When the recoil ejection of GeH from the surface of dimerized Ge(100) (2×1) with a single H chemisorbed on every dimer atom (kick 25° from the outward normal at a random open azimuth to the group GeH as a whole, which has 3 Ge-Ge bonds to the surface and whose Ge lies 1.45 Å below the highest atom, 1.28 nm² cell at 0 K) is calculated with DFT (r2SCAN) (remark: Bader's method divides the host's own bonds unreliably), the pre-kick Bader charge of the kicked Ge is 0.28 e and the mean Bader charge on the bonded Ge neighbors before the kick is 0.09 e.